Simulation summary

Task: estimate the PBE result for delafossite PrCuO2 (-2% uniaxial strain along [1-100]) (remark: doubtful: the cells may be in different spin or electronic states, so their differences needn't come from the stated change).
Answer: DOS within ~0.2 eV of EF 1.001 states/eV per atom, average electron speed at the Fermi level 0.574 10⁵ m/s and strain energy per atom 0.353 meV/atom